[WC] CrLi2NaO4 in I-42m, (100) surface plane, slab thickness = 5.0 Å (remark: doubtful: it includes the strain energy of another functional's geometry): surface energy per unit area = 0.65 J m-2
[HSE06 hybrid DFT] IrY3 in Pnma, (100) surface plane, slab thickness = 3.6 Å (remark: doubtful: it includes the strain energy of another functional's geometry): surface energy per unit area = 1.24 J m-2
[HSE06 hybrid DFT] Cl4Cs2Yb in I4/mmm, (100) surface plane, slab thickness = 5.3 Å: surface energy per unit area = 0.14 J m-2
[DFT-LDA] In2Ni in Fddd, (010) surface plane, slab thickness = 7.0 Å (remark: doubtful: it includes the strain energy of another functional's geometry): surface energy per unit area = 1.13 J m-2
[HSE06 hybrid DFT] Mg2Pd3Sn3 in P63/mcm, (11-20) surface plane, slab thickness = 7.9 Å (remark: doubtful: it includes the strain energy of another functional's geometry): surface energy per unit area = 1.09 J m-2
[r2SCAN meta-GGA] GaO2Tl in Ima2, (010) surface plane, slab thickness = 12.0 Å: surface energy per unit area = 0.90 J m-2
[HISS] AsGa3NSb in Imm2, (100) surface plane, slab thickness = 3.7 Å (remark: doubtful: it includes the strain energy of another functional's geometry): surface energy per unit area = 0.38 J m-2
[r2SCAN meta-GGA] In2Mg7 in P-31m, (0001) surface plane, slab thickness = 7.8 Å: surface energy per unit area = 0.62 J m-2
[GGA-PBEsol] AuInScZn in F-43m, (110) surface plane, slab thickness = 7.0 Å: surface energy per unit area = 1.07 J m-2
[GGA-PBEsol] IrPt3Sb8 in R-3, (0001) surface, 7.5 Å film: surface energy per unit area = 1.16 J m-2
[GGA-PBEsol] Cu2NiO3 in Pmmn, (100) surface plane, slab thickness = 7.9 Å (remark: not the ground state; doubtful): surface energy per unit area = 0.70 J m-2
[HSE06 hybrid DFT] Ga2PSb in C2/m, (010) surface plane, slab thickness = 3.7 Å (remark: doubtful: it includes the strain energy of another functional's geometry): surface energy per unit area = 0.38 J m-2
[r2SCAN+rVV10] CsIO3 in Pmn21, (100) surface plane, slab thickness = 13.1 Å (remark: doubtful: it includes the strain energy of another functional's geometry): surface energy per unit area = 0.35 J m-2
[GGA-PBEsol] CdK2S4Sn in C2, (100) surface plane, slab thickness = 7.1 Å: surface energy per unit area = 0.24 J m-2
[r2SCAN meta-GGA] GaSc in Cmcm, (100) surface plane, slab thickness = 7.9 Å: surface energy per unit area = 1.63 J m-2
[HSE06 hybrid DFT] Ga2MgY2 in P4/mbm, (100) surface plane, slab thickness = 7.3 Å (remark: doubtful: it includes the strain energy of another functional's geometry): surface energy per unit area = 1.42 J m-2